Computed values

formula  system  functional  remark  impurity segregation energy with respect to a substitutional lattice site in bulk IrAl (negative if bound) [eV]
Σ3 (112)[1-10] symmetric tilt CSL boundary in CsCl-type IrAl with Al substituted by Cl  substituting on the most open Al site, one solute atom per 0.88 nm²  r2SCAN  not checked against measurements  -0.42